DFT-PBEsol predicts that AgMnInTe3 [Cm] (spins 120° spiral) has a maximum spin magnetic moment on a single atom of 4.072 μB and an energy difference ΔE with respect to the FM-initialised solution of -65.09 meV per Mn atom.
HLE16 predicts that NdMgPO [R-3m] has a maximum spin magnetic moment on a single atom of 3.360 μB.
DFT (LDA) predicts that GdLiS2 [R-3m] (on the lattice of GdInS2) has a maximum spin magnetic moment on a single atom of 6.912 μB.
DFT-HSE06 predicts that SnCu3O4 [Pmm2] has a maximum spin magnetic moment on a single atom of 0.671 μB.
DFT (LDA) predicts that SrMnIn3 [Pm-3m] has a maximum spin magnetic moment on a single atom of 2.229 μB.
HSEsol predicts that BaMnOsO6 [P312] has a maximum spin magnetic moment on a single atom of 2.876 μB.
In the lab, unstrained V2O3 (R-3c) shows an ordered moment of 1.2 μB (for V). DFT-HSE06 predicts that corundum-type divanadium trioxide (+2% uniaxial strain along [11-20]) has a maximum spin magnetic moment on a single atom of 1.899 μB.
r2SCAN+D3(BJ) gives alpha-oxygen (+2% uniaxial strain along [010], other dimensions held) a maximum spin magnetic moment on a single atom of 0.659 μB.
DFT-HSE06 predicts that TiAlO3 [R-3] (+1.5% biaxial strain in the (0001) plane, other dimensions held) has a maximum spin magnetic moment on a single atom of 0.864 μB.
WC gives PbVS3 [Cmc21] a maximum spin magnetic moment on a single atom of 0.879 μB.
HSE06+D3(BJ) predicts that TiVSn2S8 [P2/m] (-1% biaxial strain in the (001) plane) has a maximum spin magnetic moment on a single atom of 1.054 μB.
DFT-r2SCAN gives KLaFeCl6 [P312] a maximum spin magnetic moment on a single atom of 3.616 μB.
DFT-PBEsol predicts that ordered AmOBr0.5Cl0.5 [P4mm] has a maximum spin magnetic moment on a single atom of 6.024 μB.
DFT-PBEsol predicts that H4MnNBr3 [P63] (on the lattice of H4FeNBr3) has a maximum spin magnetic moment on a single atom of 4.344 μB.
DFT-HSE06 gives VPtSe4 [C2/m] a maximum spin magnetic moment on a single atom of 1.814 μB.
optB88-vdW+SOC predicts that ZrMnIrSn [F-43m] (on the lattice of TiMnIrSn) has a maximum spin magnetic moment on a single atom of 0.000 μB.